Q: What does r2SCAN give for YIn (Cmcm, no. 63)?
A: The bulk modulus is 61 GPa.

Task: estimate the r2SCAN result for SiO2 (I-4m2, no. 119).
Answer: density 1.59 g/cm³, energy above competing phases 45 meV/atom and cohesive energy 6.43 eV/atom
In the lab, SiO2 (amorphous, fused quartz fiber) shows a density of 2.2 g/cm³. In the lab, SiO2 (phase not stated) shows a cohesive energy of 433 kcal/mol.

Task: estimate the r2SCAN+U result for TlPd2MoF6 (Fm-3m).
Answer: volume 16 Å³ per atom

Task: estimate the r2SCAN+D3 result for α-TiNI.
Answer: magnetic moment 0.0 μB per atom

Q: What does r2SCANh give for CdS2O6 (R-3, no. 148)?
A: The calculated band gap is 5.3 eV.

Task: estimate the r2SCAN result for Li4CuCl5 (C2/m, no. 12).
Answer: formation energy -1.8 eV per atom

Q: What does r2SCAN give for AgMgAlF6 (Imma)?
A: The formation energy is -3.2 eV per atom.

Task: estimate the r2SCAN+rVV10 result for CsK2AuO (I4/mcm).
Answer: formation energy -0.8 eV per atom